| crystal | symmetry | system | theory | result |
|---|---|---|---|---|
| TiSrSi2O7 | Cmcm, No. 63 | at T = 600 K | r2SCAN | median speed (heat carriers along the worst direction) 2.7 km/s; median lifetime (heat carriers along the worst direction) 2.5 ps |
| CaNa2P4O12 | P4/nbm, No. 125 | - | r2SCAN | vibrational free energy (50 K) 93 meV/atom; vibrational free energy (100 K) 92 meV/atom; vibrational free energy (200 K) 84 meV/atom; vibrational free energy (298 K) 70 meV/atom; vibrational free energy (600 K) -3 meV/atom; vibrational free energy (1000 K) -151 meV/atom |
| MgSiAsP | I212121, No. 24 | - | r2SCAN | largest Pockels coefficient 2.91 pm/V; largest n3r 68.1 pm/V; largest n3r over the permittivity along the field 6.51 pm/V |
| TiZrCa2O6 | P21/c, No. 14 | - | r2SCAN | mean phonon frequency (Ca) 206 cm-1; mean phonon frequency (Zr) 228 cm-1; mean phonon frequency (Ti) 301 cm-1; mean phonon frequency (O) 402 cm-1 |